First-principles data

Crystal; Symmetry; Functional; Result
C12H12CoN8O2; P21/c; r²SCAN+rVV10; "electron DOS effective mass 9.0 m_0; electron effective density of states (Nc) at 300 K 6.7e+20 cm^-3; separation between the lowest conduction band and the next one of the same spin 0.85 eV; hole mass 3.9 m_0; valence band DOS mass 5.3 m_0; VB effective density of states at 300 K 3e+20 cm^-3"
Ca2Ni4ZnGe3; P-4m2; r2SCAN; enthalpy of formation -0.49 eV per atom